Computed values

With LDA, we obtain for a bilayer of BiTeBr (Br-Bi-Te from the bottom) on BiTeBr (Te-Bi-Br from the bottom) sliding from AbC AcB to AbC BaC stacking (anion positions in capital letters, lowest atomic plane first) (remark: the same calculation in r2SCAN+rVV10 missed its lab check) a Frenkel–Kontorova width of a shear-type domain wall of 2.86 nm.
Calculations on a two-layer MoSSe stack with atomic planes S, Mo, Se, Se, Mo, S from bottom to top, under interlayer sliding from AbA BcB into AbA CaC stacking (at 1 GPa vertical pressure, sites listed from the bottom up, capitals for anions) with r2SCAN+rVV10 (remark: this method missed its lab check) yield a Frenkel–Kontorova width of a shear-type domain wall of 3.63 nm.
Calculations on an antiparallel bilayer of CdI2-type ZnI2 sliding from AbC AcB to AbC BaC stacking (sites lettered from the bottom, anions in capitals) with LDA (remark: the same calculation in r2SCAN+rVV10 missed its lab check) yield a Frenkel–Kontorova width of a shear-type domain wall of 3.11 nm.